Compound  Space group  Case  Method  Remark  Result
W<sub>5</sub>MoN<sub>6</sub>  P3m1  +2% biaxial strain in the (0001) plane, other dimensions held  r2SCAN+SOC  -  density of states within about 0.4 eV of the Fermi level 0.675 states/eV per atom
Ir<sub>2</sub>CoPdSi<sub>2</sub>  P3m1  on the lattice of Ir2CoNiSi2  r²SCAN  -  density of states within about 0.4 eV of the Fermi level 0.439 states/eV per atom; spin polarisation near the Fermi level -16.97 %; largest spin moment on one atom 1.413 μB
TaNb2MoS8  Pmm2  at 1.5 GPa  GFN1-xTB (tight binding)  doubtful: this method may have relaxed the cell to another structure than the given one  density of states within about 0.4 eV of the Fermi level 0.682 states/eV per atom
Zr<sub>3</sub>ScS<sub>4</sub>  Pm-3m  -  GGA-PBEsol  -  density of states within about 0.4 eV of the Fermi level 0.643 states/eV per atom
NbMoAs4  P2/m  +1.5% shear strain between [010] and [001]  GGA-PBEsol  -  density of states within about 0.4 eV of the Fermi level 0.360 states/eV per atom; energy relative to the unstrained cell 1.436 meV/atom; shear stress 1.790 GPa
MnRuSi  Cm  -  r²SCAN  doubtful  density of states within about 0.4 eV of the Fermi level 0.444 states/eV per atom; largest spin moment on one atom 3.006 μB
Rh<sub>3</sub>Co<sub>13</sub>  Cmm2  +2% biaxial strain in the (010) plane  GGA-PBEsol  -  density of states within about 0.4 eV of the Fermi level 1.149 states/eV per atom; spin polarisation near the Fermi level -27.18 %; largest spin moment on one atom 1.681 μB; mean in-plane stress, positive in tension 8.799 GPa
Ag10AlCd  C2/m  -  LDA  -  density of states within about 0.4 eV of the Fermi level 0.285 states/eV per atom
Sc3SbTe2  C2/m  Immm order  GGA-PBEsol  -  density of states within about 0.4 eV of the Fermi level 0.607 states/eV per atom
Ba2AgAuIn  Pmmn  -  LDA  -  density of states within about 0.4 eV of the Fermi level 0.615 states/eV per atom
YbFe<sub>2</sub>Ge<sub>2</sub>  I4/mmm  spins ferromagnetic  BLYP  4f moments left out  density of states within about 0.4 eV of the Fermi level 0.853 states/eV per atom; spin polarisation near the Fermi level -29.78 %; largest spin moment on one atom 1.748 μB
Au8In3Sn  R3m  -  HSE  -  density of states within about 0.4 eV of the Fermi level 0.323 states/eV per atom
SrCa<sub>2</sub>Cu<sub>9</sub>  R-3m  -2% biaxial strain in the (0001) plane  r²SCAN  -  density of states within about 0.4 eV of the Fermi level 0.426 states/eV per atom; energy relative to the unstrained cell 5.502 meV/atom; mean in-plane stress, positive in tension -2.390 GPa
Sr<sub>3</sub>Ta<sub>2</sub>ZrO<sub>9</sub>  P-3m1  -  revTPSS  -  density of states within about 0.4 eV of the Fermi level 0.208 states/eV per atom
tongbaite (chrome carbide)  -  at 3 GPa  OFR2  -  density of states within about 0.4 eV of the Fermi level 0.684 states/eV per atom
URh₂Ga₂  Fmmm  -  PBEsol+SOC  -  density of states within about 0.4 eV of the Fermi level 1.364 states/eV per atom; largest spin moment on one atom 1.610 μB; largest orbital moment on one atom, in size 2.756 μB